PBEsol on rescaled r²SCAN geometries run on Ru (space group P6_3/mmc), Mo_Ru-H_i pair, periodic simulation cell of 96 sites (remark: not checked against measurements; only an order of magnitude, with no vibrational entropy) finished: log10 of the equilibrium pairing constant (the pairs' concentration over the product of the lone atoms', all per host atom, in dilute solution at 100 °C) = 1.7, log10 of the equilibrium pairing constant (the pairs' concentration over the product of the lone atoms', all per host atom, in dilute solution at 400 °C) = 1.6